{"formula": "adsorbate-free Au(111) surface", "case": "ordered monolayer of the phosphonic acid C4H11O3P (R-PO(OH)2 → RPO3H* + ½ H2, R = butyl), 4.58 molecules per nm², 1 per cell", "xc": "optB88-vdW on rev-vdW-DF2 geometries", "remark": "this kind of calculation missed its lab check; such changes were mostly too negative; noisy by about 0.05 eV; without the herringbone reconstruction", "work function change upon coating [eV]": -1.14}
{"formula": "bare Ru(0001)", "case": "ordered monolayer of the alcohol C18H38O (R-OH → RO* + ½ H2, R = octadecyl), 5.29 molecules per nm², 1 per cell", "xc": "rev-vdW-DF2", "remark": "this kind of calculation missed its lab check; such changes were mostly too negative", "work function change upon coating [eV]": -2.18}